Computed values

Calculations on Si$_3$H$_8$ adsorbate on the (101) surface of α-cristobalite SiO$_2$ with a single silanol coverage of 4.9 per nm² (molecular adsorption, coverage 0.61 nm⁻²) with r2SCAN+rVV10 yield a substrate deformation energy E$_{def}$,sub of 0.01 eV, an E(adsorbate in adsorbed geometry) − E(relaxed free adsorbate) of 0.02 eV, an interaction energy of adsorbate and substrate frozen in their adsorbed geometries of -0.51 eV and an E$_c$^nl contribution to E$_{ads}$ of -0.31 eV.
Calculations on CO/Si(111):Cl, with each top-layer Si bonded to a single Cl (molecular adsorption, coverage 0.87 nm⁻²) with r2SCAN+rVV10 yield a substrate deformation energy E$_{def}$,sub of 0.00 eV, an E(adsorbate in adsorbed geometry) − E(relaxed free adsorbate) of 0.00 eV, an interaction energy of adsorbate and substrate frozen in their adsorbed geometries of -0.09 eV, an E$_c$^nl contribution to E$_{ads}$ of -0.06 eV, a ΔE$_{ZPE}$ on adsorption of 0.01 eV and a maximum adsorbate vibrational wavenumber (harmonic approximation) of 2191 cm^-1.
With r2SCAN+rVV10, we obtain for SiCl4 adsorbed on amorphous Al2O3 with 7.2 OH per nm² (coverage 0.90 per nm², intact) (remark: one small patch, and a learned potential made the glass; the surface is metastable, as it has a lower form; a bond of the surface opens) a substrate deformation energy E$_{def}$,sub of 0.62 eV, an E(adsorbate in adsorbed geometry) − E(relaxed free adsorbate) of 2.57 eV, an interaction energy of adsorbate and substrate frozen in their adsorbed geometries of -4.04 eV, an E$_c$^nl contribution to E$_{ads}$ of -0.41 eV, a ΔE$_{ZPE}$ on adsorption of 0.02 eV and a maximum adsorbate vibrational wavenumber (harmonic approximation) of 778 cm^-1.